DFT results

Within r²SCAN, Si$_{Pt}$ in L12 Pt$_3$Ti (1 of 24 replaced) (remark: doubtful) is found to have a density of states within about 0.4 eV of the Fermi energy of 0.882 states/eV per atom.
Within HSE, neutral Vac$_{Cu}$ in Al$_3$Cu$_2$Sr in Cmcm (24 atoms per supercell) is found to have a density of states within about 0.4 eV of the Fermi energy of 0.239 states/eV per atom.
Within r²SCAN, neutral Vac$_{Sr}$ (10-fold site) in PdSr$_2$Ba$_2$ in P4/mmm (30 atoms per supercell) is found to have a density of states within about 0.4 eV of the Fermi energy of 0.903 states/eV per atom.
Within r²SCAN, Bi substituting for P in YCo2P2 in P-3m1 (1 in 12) is found to have a density of states within about 0.4 eV of the Fermi energy of 0.652 states/eV per atom.
Within vdW-DF2, Te$_{P}$ (3-fold site) in Zn$_2$Ag$_2$Sr$_3$P$_4$ in P-3m1 (1 of 12 replaced) is found to have a density of states within about 0.4 eV of the Fermi energy of 0.219 states/eV per atom.
Co$_2$PrSi$_2$ in I4/mmm was studied in PBEsol+SOC, where its density of states within about 0.4 eV of the Fermi energy equals 1.777 states/eV per atom, its maximum atom-resolved spin moment equals 1.706 μ_B and its largest orbital moment magnitude on any atom equals 1.420 μ_B.
Within r²SCAN, Cu$_2$AgCl$_4$ in P-42m is found to have a density of states within about 0.4 eV of the Fermi energy of 0.639 states/eV per atom, a spin polarisation in the vicinity of the Fermi level of -61.24 % and a maximum atom-resolved spin moment of 0.339 μ_B.
Within GGA-PBEsol, Co$_8$MoNb$_2$Ta in Cm is found to have a density of states within about 0.4 eV of the Fermi energy of 1.484 states/eV per atom, a spin polarisation in the vicinity of the Fermi level of -4.25 % and a maximum atom-resolved spin moment of 0.203 μ_B.
Within r²SCAN, Au substituting for Ag (site 4 of 5) in Ag5Al7 in Pm (1 in 10) is found to have a density of states within about 0.4 eV of the Fermi energy of 0.301 states/eV per atom.
Within HSE, Zr substituting for La in LaCoIn5 in P4/mmm (1 in 4) is found to have a density of states within about 0.4 eV of the Fermi energy of 0.344 states/eV per atom.
Within r²SCAN, neutral Mg$_{In}$ in InCu$_2$Mg in P6$_3$/mmc (32 atoms per supercell) is found to have a density of states within about 0.4 eV of the Fermi energy of 0.295 states/eV per atom.
Within GGA-PBEsol, Au substituting for Pd (next to 8 Fe and 4 Pd) in Mn3Fe2Pd2Ni3 in P4mm (25% Au) is found to have a density of states within about 0.4 eV of the Fermi energy of 0.848 states/eV per atom, a spin polarisation in the vicinity of the Fermi level of -38.55 %, a net magnetic moment of the simulation cell (spin only) of 38.38 μ_B and a maximum atom-resolved spin moment of 3.555 μ_B.